{"compound": "Si(001)-2×1 with adsorbed H on all spectator sites", "system": "band of the antisymmetric deformation of SiH3 bonded to Si (mixed with the antisymmetric deformation of SiH3 bonded to Ge; 2 modes per cell) at the reacting site after the step Si2H6(g) → SiH3* + SiH3* (at neighbouring atoms of two dimers in one row (bare Si and bare Ge)), 2.4 nm² cell", "method": "DFT-PBEsol", "remark": "not checked against measurements; the product may have lower forms", "out-of-plane IR intensity per cell [km/mol]": 4.4}
{"compound": "hydroxylated α-Al2O3(0001), with 15.3 bridging OH per nm²", "system": "band of the O-H stretch of OH bonded to two Al (the higher in wavenumber of 2 such; 2 modes per cell) at the reacting site before the step O-H* + HfCl4 → O-HfCl3* + HCl, 1.4 nm² cell", "method": "DFT-PBEsol", "remark": "not checked against measurements", "out-of-plane IR intensity per cell [km/mol]": 23}
{"compound": "hydroxylated m-HfO₂(001) with 7.6 bridging OH/nm²", "system": "band of the symmetric C-H stretch of CH3 bonded to Si (3 modes per cell) at the reacting site after the step O-H* + SiMe3(NMe2) → O-SiMe3* + HNMe2, 1.1 nm² cell", "method": "r2SCAN+rVV10", "remark": "not checked against measurements; the product may have lower forms", "out-of-plane IR intensity per cell [km/mol]": 1.3}
{"compound": "a-SiO₂ with 4.1 surface OH sites per nm²", "system": "band of the N-C stretch of CH3 bonded to N (mixed with the N-C stretch of CH2 bonded to C and N; skeletal bend at Hf bonded to three N and O; the 2nd highest in wavenumber of 3 such; one mode per cell) at the reacting site after the step O-H* + Hf(NEtMe)4 → O-Hf(NEtMe)3* + HNEtMe, 1.5 nm² cell", "method": "r2SCAN+rVV10", "remark": "not checked against measurements; one small patch, and a learned potential made the glass; the product may have lower forms", "out-of-plane IR intensity per cell [km/mol]": 1.9}
{"compound": "β-Si₃N₄(0001) surface terminated with 6.0 NH₂ and 6.0 NH per nm²", "system": "band of the Si-N stretch of NH bonded to Hf and Si (mixed with the motion of the slab's own bonds; one mode per cell) at the reacting site after the step N-H* + HfCp(NMe2)3 → N-Hf(C5H5)(NMe2)2* + HNMe2, 1.5 nm² cell", "method": "DFT-PBEsol", "remark": "not checked against measurements; the product may have lower forms", "out-of-plane IR intensity per cell [km/mol]": 140}